* SrIr4B4 (P42/n, No. 86): r²SCAN electronic DOS at the Fermi energy 0.51 per eV per atom
* Zr3Pt4 (R-3): r²SCAN unscreened Drude plasma energy 2.68 eV, unscreened plasma energy (minimum over polarisation directions) 2.39 eV, lowest plasmon energy 13.99 eV, solar absorptance at zero transmittance 44 %, luminous transmittance of a 10 nm thick film 24 %, hyperbolic spectral bandwidth Δ(ħω) 0.00 eV
* WIr2 (Cmcm, No. 63): r²SCAN Re(ε) at 633 nm 1.4, imaginary dielectric function ε_2(633 nm) 32
* LaBiO3 (P21/c, No. 14): r²SCAN convex hull distance ΔE_hull 130 meV per atom, atomization energy per atom 5.35 eV atom⁻¹, volumetric mass density 7.69 g/cm3, formation enthalpy with spin-orbit coupling -2.320 eV atom⁻¹